DFT results

We ran DFT (r2SCAN) on orthorhombic intermetallic TaNbW (space group Cmcm, No. 63) and found that its width of the photon-energy range with hyperbolic dispersion is 0.00 eV and its ⟨ε2^inter⟩ (800–2500 nm) is 29.
We ran DFT (r2SCAN) on hexagonal intermetallic PrAuSn (space group P63/mmc, No. 194) and found that its width of the photon-energy range with hyperbolic dispersion is 0.00 eV and its ⟨ε2^inter⟩ (800–2500 nm) is 34.
We ran DFT (r2SCAN) on hexagonal intermetallic Sr2Pd3Cu (space group P63/mmc, No. 194) and found that its width of the photon-energy range with hyperbolic dispersion is 0.00 eV and its ⟨ε2^inter⟩ (800–2500 nm) is 29.
When tetragonal barium magnesium palladium antimonide (Ba2MgPd4Sb3) (space group P-4m2, No. 115) is calculated with DFT (r2SCAN), the width of the photon-energy range with hyperbolic dispersion is 0.00 eV and the ⟨ε2^inter⟩ (800–2500 nm) is 24.
We ran DFT (r2SCAN) on tetragonal intermetallic Ba2Pt4CuGa3 (space group P-4m2, No. 115) and found that its width of the photon-energy range with hyperbolic dispersion is 0.00 eV and its ⟨ε2^inter⟩ (800–2500 nm) is 34.
We ran DFT (r2SCAN) on Ca2Zn5Si (space group Cmcm) and found that its width of the photon-energy range with hyperbolic dispersion is 0.00 eV and its ⟨ε2^inter⟩ (800–2500 nm) is 43.
We ran DFT (r2SCAN) on La3Ag2Au9 (space group Immm) and found that its width of the photon-energy range with hyperbolic dispersion is 0.00 eV and its ⟨ε2^inter⟩ (800–2500 nm) is 42.
When hexagonal intermetallic NdIr5 (space group P6/mmm, No. 191) is calculated with DFT (r2SCAN), the width of the photon-energy range with hyperbolic dispersion is 0.00 eV and the ⟨ε2^inter⟩ (800–2500 nm) is 68.
When orthorhombic intermetallic AgAuZn3 (space group Pnma, No. 62) is calculated with DFT (r2SCAN), the width of the photon-energy range with hyperbolic dispersion is 0.00 eV and the ⟨ε2^inter⟩ (800–2500 nm) is 56.
We ran DFT (r2SCAN) on tetragonal lutetium nickel osmium silicide (LuNiOsSi2) (space group I-4m2, No. 119) and found that its width of the photon-energy range with hyperbolic dispersion is 0.00 eV and its ⟨ε2^inter⟩ (800–2500 nm) is 30.
We ran DFT (r2SCAN) on tetragonal intermetallic Mg5Hf (space group P4/mmm, No. 123) and found that its width of the photon-energy range with hyperbolic dispersion is 0.00 eV and its ⟨ε2^inter⟩ (800–2500 nm) is 60.
We ran DFT (r2SCAN) on monoclinic intermetallic MgIn (space group Cm, No. 8) and found that its width of the photon-energy range with hyperbolic dispersion is 0.00 eV and its ⟨ε2^inter⟩ (800–2500 nm) is 81.